DFT (PBEsol) run on Mn6GaSn2Si3 (Cmmm), at 4 GPa finished: lattice constant a = 3.995 Å, lattice constant b = 11.97 Å, lattice constant c = 6.217 Å, density = 8.057 g/cm³, mean distance to the nearest neighbour = 2.441 Å, shortest distance from Mn to its first shell of neighbours = 2.365 Å
r2SCAN meta-GGA run on LaO2 (Immm) finished: lattice constant a = 3.734 Å, lattice constant b = 4.409 Å, lattice constant c = 11.99 Å, density = 5.750 g/cm³, mean distance to the nearest neighbour = 2.079 Å, shortest distance from La to another atom = 2.366 Å
r2SCAN meta-GGA run on Ga3In3P4Sb2 (P3m1, No. 156) finished: lattice constant a = 4.170 Å, lattice constant c = 20.59 Å, density = 4.933 g/cm³, mean distance to the nearest neighbour = 2.497 Å, shortest distance from Ga to its first shell of neighbours = 2.357 Å, longest distance from Ga to its first shell of neighbours = 2.654 Å
r2SCAN meta-GGA run on NbO4Sr2 (I4/mmm, No. 139), -1% uniaxial deformation along [110] finished: lattice constant a = 4.001 Å, lattice constant c = 12.71 Å, density = 5.420 g/cm³, mean distance to the nearest neighbour = 2.141 Å, shortest distance from Sr to its first shell of neighbours = 2.421 Å, longest distance from Sr to its first shell of neighbours = 2.421 Å